| Formula | Space group | Functional | Result |
|---|---|---|---|
| CoFeSiV | F-43m, No. 216 | r2SCAN | 3d-projected local density of states at the Fermi level per eV per vanadium atom 0.57; 3d-projected local density of states at the Fermi level per eV per iron atom 0.27; 3d-projected local density of states at the Fermi level per eV per cobalt atom 0.19; 3p-projected local density of states at the Fermi level per eV per silicon atom 0.066 |
| MnNb2Pt3 | Cmmm, No. 65 | r2SCAN | 4d-projected local density of states at the Fermi level per eV per niobium atom 0.86; 3d-projected local density of states at the Fermi level per eV per manganese atom 0.43; 5d-projected local density of states at the Fermi level per eV per platinum atom 0.31 |
| Y3Ni2Ga4 | C2/m | r2SCAN | 4d-projected local density of states at the Fermi level per eV per yttrium atom 0.49; 3d-projected local density of states at the Fermi level per eV per nickel atom 0.42; 4s-projected local density of states at the Fermi level per eV per gallium atom 0.016; 4p-projected local density of states at the Fermi level per eV per gallium atom 0.33 |
| Sn5Te6 | R-3m, No. 166 | r2SCAN+rVV10 | 5s-projected local density of states at the Fermi level per eV per tin atom 0.22; 5p-projected local density of states at the Fermi level per eV per tin atom 0.12; 5s-projected local density of states at the Fermi level per eV per tellurium atom 0.013; 5p-projected local density of states at the Fermi level per eV per tellurium atom 0.46 |